Calculations on Ag2Nb7O19 in C2 with r2SCAN meta-GGA yield a ΔHf of -2.5 eV/atom.
Calculations on Si39C41 in P-4 with HSE06 hybrid DFT yield a ΔHf of -0.2 eV/atom.
Calculations on Sc5Hf2Ta3Os10 in I4/mmm with r2SCAN meta-GGA yield a ΔHf of -0.6 eV/atom.
Calculations on Sc2Tc in I4/mmm with r2SCAN meta-GGA yield a ΔHf of -0.2 eV/atom.
With r2SCAN+rVV10, we obtain for BeWH4CO4 in P6_3mc a ΔHf of -1.5 eV/atom.
With r2SCAN+rVV10, we obtain for CsZr12Si12Te8Se4Br in Cmmm a ΔHf of -1.1 eV/atom.
With r2SCAN meta-GGA, we obtain for Ti2CO in R-3m a ΔHf of -2.0 eV/atom.
With r2SCAN meta-GGA, we obtain for CuGePSe in Pca21 a ΔHf of -0.2 eV/atom.
With r2SCAN meta-GGA, we obtain for ZnH(OH) in Pna2_1 a ΔHf of -0.8 eV/atom.
Calculations on NiGe2O6 in P4_2/mnm with HSEsol yield a ΔHf of -1.4 eV/atom.
Calculations on K2Yb7 in P-3m1 with r2SCAN+rVV10 yield a ΔHf of 0.1 eV/atom.
With r2SCAN+rVV10, we obtain for Li12Ag12Cu10Se3I32 in P3 a ΔHf of -0.6 eV/atom.
Calculations on CdAl2As2Te in Cmc2_1 with r2SCAN meta-GGA yield a ΔHf of -0.5 eV/atom.
With r2SCAN+rVV10, we obtain for K2Li4SrGe24P24 in P4/m a ΔHf of -0.2 eV/atom.
Calculations on AcCo2Si2 in P4/nmm with r2SCAN meta-GGA yield a ΔHf of -0.4 eV/atom.
With r2SCAN+rVV10, we obtain for Li2V7Si4S16 in P1 a ΔHf of -1.1 eV/atom.
Calculations on NaGdCd10O8S4 in P1 with r2SCAN meta-GGA yield a ΔHf of -1.2 eV/atom.
Calculations on PtCuAu6 in Fm-3m with r2SCAN meta-GGA yield a ΔHf of 0.0 eV/atom.
Calculations on La2SiF2 in P-3m1 with r2SCAN+rVV10 yield a ΔHf of -2.7 eV/atom.
With r2SCAN meta-GGA, we obtain for Ra2Pa2O7 in Fd-3m a ΔHf of -3.6 eV/atom.
With r2SCAN+rVV10, we obtain for KB4N4 in P-6m2 a ΔHf of -1.2 eV/atom.
Calculations on La3FeO6 in Cmc2_1 with HSE06 hybrid DFT yield a ΔHf of -3.1 eV/atom.
With r2SCAN meta-GGA, we obtain for La2Sc5Zr3C2N8 in Cm a ΔHf of -1.7 eV/atom.
With r2SCAN meta-GGA, we obtain for Tm6Ni13Zn3 in C2/m (no spin) a ΔHf of -0.4 eV/atom.
With r2SCAN+rVV10, we obtain for Tl2ZnGeTe4 in I-42m a ΔHf of -0.3 eV/atom.
Calculations on Ta2Bi2N in P-3m1 with r2SCAN meta-GGA yield a ΔHf of -0.3 eV/atom.
Calculations on TlRhO2(OH)2 in P2_1 with r2SCAN+rVV10 yield a ΔHf of -1.0 eV/atom.
With r2SCAN meta-GGA, we obtain for RbLa15Ge6Te12 in P-31m a ΔHf of -1.5 eV/atom.
With HSE06 hybrid DFT, we obtain for Be5Al6Si5As16 in P-4 a ΔHf of -0.4 eV/atom.
With r2SCAN+rVV10, we obtain for Au3GeTe4 in I-42m a ΔHf of 0.0 eV/atom.
Calculations on PrSbTe in P4/nmm with r2SCAN meta-GGA yield a ΔHf of -1.4 eV/atom.
Experimentally, Ni2Si (orthorhombic, Pnma) has a formation enthalpy of -34.1 kcal/mol (298 K). With r2SCAN meta-GGA, we obtain for θ-Ni2Si in P63/mmc a ΔHf of -0.5 eV/atom.